Simulation summary

Calculations on ruthenium deposition on the (10-15) face of ruthenium by thermal ALD with successive exposures to Ru(2,4-dimethylpentadienyl)(EtCp) and O3 (doses: 10 Pa for 2 s then 100 Pa for 10 s, with 5 s purges, dmpd: 2,4-dimethylpentadienyl) with a mean-field microkinetic model on RPBE//rev-vdW-DF2 (worse than guessing on published processes) (remark: this model missed its lab check; every site acts as a step edge in the model; the precursor already loosens a ligand as it lands; the model has no sink for the precursor's carbon, so any that stays limits growth; no sign that the precursor is stable; saturation is unsure, as dense layers rebuild the surface; near this end, etching may be this functional's error) yield a high-temperature end of the ALD window for a scan from 50 to 400 °C of 225 °C.